Relaxed structures from a DFT study of the gas-phase ligand exchange Hf(CH3)3F + Al(CH3)3 → Hf(CH3)4 + Al(CH3)2F

They can include metastable forms and fragments. Learned potentials proposed many of the starting structures.

The products' complex (1 Al, 6 C, 1 F, 18 H and 1 Hf atoms, singlet), relaxed in ωB97X-D3(BJ):
27
pbc="F F F"
Hf 0.27 0.329 -1.056
C 0.682 -1.092 -2.697
H 0.813 -0.533 -3.64
H -0.122 -1.832 -2.864
H 1.616 -1.656 -2.514
C -0.635 1.944 -2.265
H 0.069 2.31 -3.036
H -1.544 1.592 -2.787
H -0.93 2.808 -1.644
C 2.144 1.384 -0.562
H 2.842 1.254 -1.413
H 2.672 1.07 0.353
H 1.944 2.467 -0.479
F -1.506 0.402 0.077
Al -0.949 -0.469 1.593
C 0.57 -1.49 0.641
H 0.656 -2.155 1.52
H 0.32 -2.178 -0.188
H 1.608 -1.138 0.49
C -0.191 0.942 2.718
H 0.402 0.525 3.551
H -0.969 1.583 3.167
H 0.488 1.608 2.155
C -2.343 -1.722 2.132
H -2.025 -2.341 2.989
H -3.264 -1.199 2.441
H -2.62 -2.413 1.317
